First-principles data

zinc-blende SiGe, Ga dopant on a Si site adjacent to H at an interstitial site, chemically ordered alloy, most stable configuration at every charge state | HSE06 (remark: the pair may not be bound; not checked against measurements) | change in defect formation energy at -1.5% volumetric strain under hydrostatic deformation, charge state -2, Fermi level at the VBM: 47 meV | change in defect formation energy at +1.5% volumetric strain under hydrostatic deformation, charge state -2, Fermi level at the VBM: -51 meV | E_form(ε = -1%) − E_form(ε = 0), uniaxial σ ∥ [110], q = -2, EF = EV, lowest-energy orientation: -134 meV
reaction ZrHF⁺(g) → ZrH⁺(g) + F(g) | ωB97M-V//ωB97X-D3(BJ) (remark: not checked against measurements) | dissociation energy at 0 K: 6.28 eV